Crystal, Space group, Method, Strong-absorption edge at α = 10 × 10⁴ cm⁻¹ [eV], Reflectance at 589 nm [%], Optical constant n at 589 nm, Imaginary refractive index (589 nm), Optical constant n at 193 nm, Imaginary refractive index (193 nm), experiment
CsH2I, Pmmn, r2SCAN+rVV10, 5.138, 7.787, 1.774, 0.000, 1.858, 0.847, -
Ba3PdO4, I4/mmm, mBJ, 3.853, 15.03, 2.266, 0.000, 1.865, 0.729, -
pyrochlore Sc2Si2O7, -, LAK, 5.433, 11.24, 2.009, 0.000, 2.449, 0.961, "Sc2Si2O7 (thortveitite, C2/m): refractive index 1.756 (single crystal, at 589 nm, least principal value)"
Na2AlBS4, C2, r2SCAN, 4.807, 14.49, 2.230, 0.000, 2.462, 1.608, -
TlCuTiSe3, P2_1/m, BEEF-vdW, 1.170, 40.62, 3.487, 1.832, 1.410, 1.710, -
Sn3O4, Pbam, HSE06, 3.010, 18.33, 2.495, 0.065, 1.962, 1.442, -
Cd2ZnS3, Cm, HSE12, 4.035, 16.05, 2.337, 0.000, 2.773, 0.901, -
LaAgSeSO8, P3m1, ωB97X, 10.67, 4.241, 1.519, 0.000, 1.583, 0.000, -
CuCl4, C2/m, r2SCAN+D3(BJ), 2.669, 13.50, 2.091, 0.339, 2.016, 0.098, -
SrSnF6, R-3m, HSE06, 8.349, 3.180, 1.434, 0.000, 1.528, 0.000, -
Ba7SrGe4As8, P1, r2SCAN, 1.449, 37.04, 3.581, 1.329, 1.439, 1.987, -
SnC6Si, I-4, HSE12, 4.448, 22.52, 2.807, 0.000, 3.630, 1.132, -